Computed values

We ran r²SCAN+rVV10//rev-vdW-DF2 on the elementary step Me-amd_ads + HCOOH_ads → HMe-amd_ads + HCOO_ads on the (10-11) facet of Ru (HMe-amd: N,N'-dimethylacetamidine, Me-amd: N,N'-dimethylacetamidinate) (remark: the same calculation in rev-vdW-DF2 missed its lab check) and found that its activation barrier from the separately adsorbed reactants is 0.62 eV. We ran RPBE//rev-vdW-DF2 on CH3C(C)CH2* + O* -> CH3C(C)CH* + OH* on Mo (110) and found that its activation barrier from the separately adsorbed reactants is 1.30 eV.